Simulation summary

β-Si3N4 [P63/m], B on Si's site next to P on Si's site, charge +1, spin 1/2, about C1 symmetry, nucleus: N with 1 B at 1.71 Å and 2 Si at 1.82 Å, with the most spin
functional: r2SCAN on HSE06 geometries
remark: in a test radical the isotropic part was over 25% off the all-electron value
isotropic hyperfine parameter A_iso of ¹⁴N: 48.6 MHz
axial part b of the ¹⁴N hyperfine interaction (A∥ = a_iso + 2b): 33.7 MHz